1. Pb2ZrSnO6 (P4/mmm): DFT (PBEsol) density 8.626 g/cm³, mean distance to the nearest neighbour 2.216 Å, lattice constant a 5.793 Å, lattice constant c 4.132 Å, mean distance from the Sn site to its 6 nearest neighbours 2.045 Å
2. LiAgGa2O4 (P3m1, No. 156): DFT (PBEsol) lattice constant a 3.127 Å, lattice constant c 22.66 Å, density 5.511 g/cm³, mean distance to the nearest neighbour 1.886 Å, shortest distance from Li to its first shell of neighbours 1.902 Å, longest distance from Li to its first shell of neighbours 2.047 Å